- Co1 Cr1 Mn2 [Fm3̄m, cubic], (110) plane strained biaxially by +0.8%: r2SCAN average of the two in-plane principal stresses (tension taken as positive) -0.891 GPa
- As1 La1 O4 [I4₁/amd, tetragonal], (001)-plane biaxial strain: -3%, cell clamped out of plane: r2SCAN average of the two in-plane principal stresses (tension taken as positive) -9.160 GPa
- foordite SnNb₂O₆, (001) plane strained biaxially by +3%: r2SCAN average of the two in-plane principal stresses (tension taken as positive) 6.202 GPa
- Co1 Ru2 Sb1 [Fm3̄m, cubic], (111) plane strained biaxially by +2%: r2SCAN+rVV10 average of the two in-plane principal stresses (tension taken as positive) 7.809 GPa
- As1 Pb1 Pd5 [P4/mmm, tetragonal], (001) plane strained biaxially by -0.8%: PBEsol average of the two in-plane principal stresses (tension taken as positive) -1.797 GPa
- NaCl [R3m], -3% biaxial strain in the (11-20) plane: PET-OMat-S+D3(BJ) (machine-learned potential) average of the two in-plane principal stresses (tension taken as positive) 0.019 GPa
- Al1 Ba2 Zn1 [Imm2, orthorhombic], (100) plane strained biaxially by -2.25%: r2SCAN average of the two in-plane principal stresses (tension taken as positive) -1.414 GPa
- Ge1 Hg1 Se1 [Pmn2₁, orthorhombic], (001) plane strained biaxially by +1.2%: LDA average of the two in-plane principal stresses (tension taken as positive) 0.965 GPa
- Co1 Ru5 Sn6 [C2/m, monoclinic], (001) plane strained biaxially by +2.4%: HSE06 (remark: doubtful) average of the two in-plane principal stresses (tension taken as positive) 5.053 GPa
- scheelite LuNbO₄ [I4₁/a, tetragonal], (001)-plane biaxial strain: +2.4%, cell clamped out of plane: PBEsol average of the two in-plane principal stresses (tension taken as positive) 8.579 GPa
- TaRuCoGa [F-43m], +1% biaxial strain in the (111) plane: r2SCAN average of the two in-plane principal stresses (tension taken as positive) 4.151 GPa
- Pd1 Sn4 [Ccce, orthorhombic], (001) plane strained biaxially by +3%: PBEsol average of the two in-plane principal stresses (tension taken as positive) 2.231 GPa